DFT results

Crystal & Case & Functional & Remark & Energy of the +1/0 transition level relative to the valence-band edge of GaAs [eV] \\
\hline
regular As-As bond with added NH near the interface of Al2O3 on As-terminated GaAs(001) & 1.0 Å deep in GaAs, interface 1, top As-terminated GaAs(001)/Al$_{2}$O$_{3}$ interface & r2SCAN & one site in one model; one charge is only metastable; a lower structure may be missing; the passivant doesn't stay bonded at the defect; the defect moves or rebonds away from this site; the same calculation in HSE06 missed its lab check & -1.06 \\